Computed values

Task: estimate the GGA-PBEsol result for a (110) slab of Fe₂CoNi intermetallic (space group #47) (6.2 Å slab).
Answer: E_vac − E_F 4.77 eV

Task: estimate the PBE+D3(BJ) result for a neutral native Al interstitial in gallium aluminum phosphide (GaAl₅P₆) (space group #6) (vs. pure elements, 24 atoms/cell) (remark: doubtful: it includes the strain energy of another functional's geometry).
Answer: ΔE_f 3.24 eV

Task: estimate the AM05 result for lutetium iron gallium oxide (LuFeGaO₄) (space group #8).
Answer: total magnetic moment per atom 0.58 μB per atom

Q: What does GGA-PBE give for a (101̄0) slab of WMo₂ intermetallic (space group #164) (3.8 Å slab)?
A: The electronic density of states near the Fermi level (within about 0.2 eV) is 1.054 states/eV per atom.

Task: estimate the revTPSS result for titanium niobium aluminum carbide (Ti₃Nb₃Al₂C₄) (space group #164) (remark: doubtful: it includes the strain energy of another functional's geometry).
Answer: E_f -0.79 eV per atom

Q: What does GGA-PBEsol give for O substituting for N (next to 1 Ga and 3 In) in InGa2N3 (space group P63mc) (1 in 18)?
A: The a-axis length is 3.290 angstrom, the unit-cell parameter c is 16.33 angstrom, the average distance from the dopant site to its 4 nearest neighbors is 2.112 angstrom and the ΔV_atom/V_atom is 0.492 %.

Q: What does GGA-PBE give for the (11-20) surface of ScAlO3 (space group R3c) (5.1 Å film)?
A: The theoretical lowest direct bandgap is 3.828 eV.

Q: What does PBE+D3(BJ) give for an As-for-Te substitution (next to 1 Cd and 3 Zn) in cadmium zinc telluride (CdZn₂Te₃) (space group #156) (16.7% As substitution) (remark: doubtful)?
A: The theoretical widest gap in the density of states around E_F is 0.620 eV.

Q: What does GGA-PBE give for Si4GeSn3 (space group P2)?
A: The electronic density of states near the Fermi level (within about 0.4 eV) is 0.074 states/eV per atom.

Q: What does GGA-PBE give for a neutral Sn antisite on the Si site (next to 1 Si and 3 Sn) in tin silicide (Sn₃Si₅) (space group #215) (Sn-rich case, periodic cell with 32 atoms)?
A: The ΔE_f is 0.34 eV.

Task: estimate the GGA-PBE result for a (101̄0) slab of cinnabar mercury telluride (5.5 Å slab).
Answer: ⟨d_NN⟩ 2.893 angstrom, separation of the film's two opposite outermost atomic planes 4.970 angstrom and minimum nearest-neighbour distance 2.793 angstrom

Q: What does GGA-PBEsol give for a (100) slab of Hg₅S₄Se (space group #119) (8.4 Å slab)?
A: The E_vac − E_CBM is 4.83 eV.

Task: estimate the r²SCAN result for P substituting for O (site 1 of 4) in Sn3GeO8 (space group Pmmm) (1 in 16).
Answer: a-axis length 3.243 angstrom, b lattice parameter 6.658 angstrom, unit-cell parameter c 6.773 angstrom, average distance from the dopant site to its 3 nearest neighbors 2.348 angstrom and ΔV_atom/V_atom 6.172 %

Task: estimate the PET-MAD-S 1.6+D3(BJ) (machine-learned potential) result for As4P3Br3 (space group Cm) (remark: without LO-TO splitting).
Answer: highest optical phonon frequency at Γ 375 cm⁻¹

Task: estimate the GGA-PBEsol result for rubidium potassium scandium hydride (Rb₂KScH₆) (space group #225).
Answer: directionally averaged hole effective mass (harmonic mean) 1.560 m_e

Q: What does LDA give for titanium tin oxide (TiSnO₄) (space group #65)?
A: The cell volume per atom is 10.9 Å³/atom.